{"compound": "HfTa", "space_group": "#123", "method": "DFT (PBE)", "cell volume per atom [Å³/atom]": 20.4}
{"compound": "La2RuBiO6", "space_group": "#225", "method": "SevenNet-l3i5 (machine-learned potential)", "cell volume per atom [Å³/atom]": 15.0}
{"compound": "MgGeN2", "space_group": "#166", "method": "PET-MAD-S 1.6 (machine-learned potential)", "lowest zone-centre optic mode frequency (negative when imaginary) [cm-1]": 224.2}
{"compound": "high-temperature clinoenstatite (MgSiO3)", "space_group": "C2/c", "system": "-3% biaxial strain in the (001) plane", "method": "DFT (r2SCAN)", "distance from Mg to its farthest first-shell neighbor [Å]": 2.285, "strain along the (001) plane normal [%]": 2.337}
{"compound": "MgSnSb2", "space_group": "#46", "method": "DFT (PBEsol)", "density of states within about 0.2 eV of the Fermi energy [states/eV per atom]": 0.454}
{"compound": "CaCd3Zn2S6", "space_group": "#156", "method": "DFT (PBEsol)", "reciprocal of the direction-averaged inverse hole effective mass [m₀]": 0.563}
{"compound": "Zr3Ni3Sb4", "space_group": "#220", "system": "under 2.5 GPa pressure", "method": "DFT (PBEsol)", "remark": "without LO-TO splitting", "top zone-centre optical mode [cm-1]": 289}
{"compound": "W3MoS7Se", "space_group": "#156", "system": "-1% [1-100] uniaxial strain", "method": "PBE+D3(BJ)", "avg. transverse strain εT [%]": 0.173}
{"compound": "Mg3SeTe2", "space_group": "Imm2", "method": "CHGNet 0.3.0 (machine-learned potential)", "lowest zone-centre optic mode frequency (negative when imaginary) [cm-1]": 39.64}
{"compound": "SnMgO2", "space_group": "#11", "system": "under biaxial strain of -1.5% in the (001) plane", "method": "PW91", "computed energy gap [eV]": 1.68}
{"compound": "SrAl2TiO6", "space_group": "#164", "method": "MACE-MPA-0 (machine-learned potential)", "elastic stiffness coefficient c44 [GPa]": 96.60}
{"compound": "ordered PbSe0.6Te0.4", "space_group": "#12", "system": "under biaxial strain of -1.6% in the (0001) plane", "method": "PET-OMat-S (machine-learned potential)", "cell volume per atom [Å³/atom]": 31.7}
{"compound": "InGa5N6", "space_group": "R3", "method": "GLLB-SC", "reciprocal of the direction-averaged inverse hole effective mass [m₀]": 0.402}
{"compound": "Sn2Ga2S5", "space_group": "#164", "method": "DFT (LDA)", "lowest zone-centre optic mode frequency (negative when imaginary) [cm-1]": -30.68}
{"compound": "Nb2TaGeO8", "space_group": "#25", "system": "under 2 GPa pressure", "method": "DFT (PBE)", "density of states within about 0.4 eV of the Fermi energy [states/eV per atom]": 0.357}
{"compound": "Al2PSb", "space_group": "R3m", "method": "DFT (PBEsol)", "lattice constant a [Å]": 4.106, "c lattice constant [Å]": 20.24, "mass density [g/cm3]": 3.485, "mean distance to the closest neighbouring atom [Å]": 2.450, "shortest P–neighbor distance in the first coordination shell [Å]": 2.372, "distance from P to its farthest first-shell neighbor [Å]": 2.464}